PBE run on hexagonal KHgSb (P63/mmc), neutral K monovacancy, 24-atom simulation cell, with respect to the elemental phases (remark: doubtful) finished: defect formation energy = 2.48 eV
PET-OMAD-S (machine-learned potential) run on rhombohedral ordered Sn0.2Si0.8C (R3m), neutral antisite Sn on the Si sublattice (site 3 of 4), 30-atom simulation cell, with respect to the elemental phases finished: defect formation energy = 2.34 eV
PET-MAD-S 1.6+D3(BJ) (machine-learned potential) run on trigonal ordered GaSe0.5S0.5 (P3m1), neutral antisite Ga on the Se sublattice (site 2 of 2), 32-atom simulation cell, with respect to the elemental phases finished: defect formation energy = 3.40 eV
r2SCAN+D3(BJ) run on rhombohedral ordered Mg0.375Cd0.625Se0.25Te0.75 (R3m), neutral antisite Mg on the Cd sublattice (site 2 of 5), 48-atom simulation cell, with respect to the elemental phases (remark: doubtful: it includes the strain energy of another functional's geometry) finished: defect formation energy = -1.06 eV
PBE run on TiSn3S8 (R-3m), neutral Sn interstitial, 24-atom cell, from the pure elements finished: defect formation energy = -0.63 eV
PET-OMAD-S (machine-learned potential) run on tetragonal LaAlSi (I41md), neutral antisite Al on the La sublattice, 30-atom simulation cell, with respect to the elemental phases finished: defect formation energy = 2.50 eV
PET-OMat-S+D3(BJ) (machine-learned potential) run on rhombohedral Mg2CdZn3O6 (R3), neutral Mg interstitial, 24-atom simulation cell, with respect to the elemental phases finished: defect formation energy = 0.68 eV
SevenNet-l3i5 (machine-learned potential) run on C54 TiSi2 (Fddd), neutral N interstitial, under -3% of biaxial strain in the (010) plane, 36-atom cell, Si-rich finished: defect formation energy = 1.54 eV